Simulation summary

We ran r2SCAN on HSE06 geometries on Pt on Si's site next to Sn on Si's site in diamond cubic Si (Fd-3m) (charge +1, spin 1/2, about Cs symmetry, nucleus: Si with 3 Si at 2.33 to 2.36 Å and 1 Sn at 2.55 Å, 6.22 Å from the atom with the most spin) (remark: the isotropic part lacks core polarization) and found that its ²⁹Si isotropic hyperfine coupling constant is -13.6 MHz and its anisotropic ²⁹Si hyperfine constant b (A∥ = a + 2b) is -4.70 MHz.